Calculated properties

Calculations on BaCu2S2 in C2/m, No. 12 (gap: HSE06, wavelength: 589, thickness: 500) with an independent-particle absorption spectrum (r2SCAN, shifted to HSE06's gap) yield a calculated energy of the absorption threshold above the fundamental gap of 0.34 eV, a spread in the absorption edge across light polarizations of 0.57 eV, an optical absorption coefficient α at 589 nm of 2.02 per μm, a maximum theoretical power conversion efficiency (PCE) of a solar absorber layer 500 nm thick of 19.0 %, a 589 nm refractive index of 2.85 and a double refraction for 589 nm light of 0.299.
Calculations on B2AsP in I-42d, No. 122 (gap: HSE06, wavelength: 589, thickness: 500) with an independent-particle absorption spectrum (r2SCAN+rVV10, shifted to HSE06's gap) yield a calculated energy of the absorption threshold above the fundamental gap of 2.00 eV, a 589 nm refractive index of 3.07 and a double refraction for 589 nm light of 0.009.
Calculations on ZnBeO2 in Pna2_1, No. 33 (gap: HSE06, wavelength: 589, thickness: 500) with an independent-particle absorption spectrum (r2SCAN, shifted to HSE06's gap) yield a calculated energy of the absorption threshold above the fundamental gap of 0.04 eV, a 589 nm refractive index of 1.84 and a double refraction for 589 nm light of 0.026.
With an independent-particle absorption spectrum (r2SCAN, shifted to G0W0's gap), we obtain for Na3Al2(PO4)3 in C2/c, No. 15 (gap: G0W0, wavelength: 193, thickness: 500) a calculated energy of the absorption threshold above the fundamental gap of 1.38 eV, a 193 nm refractive index of 1.59 and a double refraction for 193 nm light of 0.006.
With an independent-particle absorption spectrum (r2SCAN, shifted to HSE06's gap), we obtain for CsAlSiO4 in P31c, No. 159 (gap: HSE06, wavelength: 589, thickness: 500) a calculated energy of the absorption threshold above the fundamental gap of 1.53 eV, a spread in the absorption edge across light polarizations of 0.05 eV, an optical absorption coefficient α at 589 nm of 0.00 per μm, a maximum theoretical power conversion efficiency (PCE) of a solar absorber layer 500 nm thick of 0.0 %, a 589 nm refractive index of 1.59 and a double refraction for 589 nm light of 0.010. Experiment gives CsAlSiO4 (phase not stated) a refractive index of 1.574 (at 589 nm, optically isotropic).
Calculations on BeSiAs2 in Pmc21 (gap: HSE06, wavelength: 589, thickness: 500) with an independent-particle absorption spectrum (r2SCAN, shifted to HSE06's gap) yield a calculated energy of the absorption threshold above the fundamental gap of 0.63 eV, a 589 nm refractive index of 3.34 and a double refraction for 589 nm light of 0.128.
Calculations on ordered GaSb0.5P0.5 in I-42d, No. 122 (gap: HSE06, wavelength: 589, thickness: 500) with an independent-particle absorption spectrum (r2SCAN+rVV10, shifted to HSE06's gap) yield a calculated energy of the absorption threshold above the fundamental gap of 0.22 eV, a 589 nm refractive index of 4.01 and a double refraction for 589 nm light of 0.005.
Calculations on CdP2O6 in I-4, No. 82 (gap: HSE06, wavelength: 589, thickness: 500) with an independent-particle absorption spectrum (r2SCAN, shifted to HSE06's gap) yield a calculated energy of the absorption threshold above the fundamental gap of 0.25 eV, a spread in the absorption edge across light polarizations of 0.04 eV, an optical absorption coefficient α at 589 nm of 0.00 per μm, a maximum theoretical power conversion efficiency (PCE) of a solar absorber layer 500 nm thick of 0.0 %, a 589 nm refractive index of 1.58 and a double refraction for 589 nm light of 0.030.
With an independent-particle absorption spectrum (r2SCAN, shifted to HSE06's gap), we obtain for calcite-type AlBO3 (gap: HSE06, wavelength: 193, thickness: 500) a calculated energy of the absorption threshold above the fundamental gap of 0.59 eV, a 193 nm refractive index of 1.85 and a double refraction for 193 nm light of 0.091.
With an independent-particle absorption spectrum (r2SCAN, shifted to HSE06's gap), we obtain for ZrSiO4 in I41/amd (gap: HSE06, wavelength: 193, thickness: 500) a calculated energy of the absorption threshold above the fundamental gap of 0.32 eV, a spread in the absorption edge across light polarizations of 0.01 eV, an optical absorption coefficient α at 193 nm of 0.00 per μm, a maximum theoretical power conversion efficiency (PCE) of a solar absorber layer 500 nm thick of 0.0 %, a 193 nm refractive index of 2.36 and a double refraction for 193 nm light of 0.015. Experimentally, it has a refractive index of 1.94 (zircon, orientation-averaged, visible, relative to air) and a size of the birefringence of 0.06 (zircon, single crystal, at 589 nm).
Calculations on CaAl4O7 in C2/c, No. 15 (gap: HSE06, wavelength: 589, thickness: 500) with an independent-particle absorption spectrum (r2SCAN+rVV10, shifted to HSE06's gap) yield a calculated energy of the absorption threshold above the fundamental gap of 0.35 eV, a spread in the absorption edge across light polarizations of 1.13 eV, an optical absorption coefficient α at 589 nm of 0.00 per μm, a maximum theoretical power conversion efficiency (PCE) of a solar absorber layer 500 nm thick of 0.0 %, a 589 nm refractive index of 1.62 and a double refraction for 589 nm light of 0.022. In experiments on CaAl4O7 (C2/c), the refractive index is 1.64 (single crystal, approximate, 0.4% Nd) and the size of the birefringence is 0.035 (monoclinic, single crystal, at 589 nm).
With an independent-particle absorption spectrum (r2SCAN, shifted to HSE06's gap), we obtain for Tb2HfN2S2 in Cmce, No. 64 (gap: HSE06, wavelength: 589, thickness: 500) (remark: 4f levels left out) a calculated energy of the absorption threshold above the fundamental gap of 0.61 eV, a 589 nm refractive index of 2.81 and a double refraction for 589 nm light of 0.090.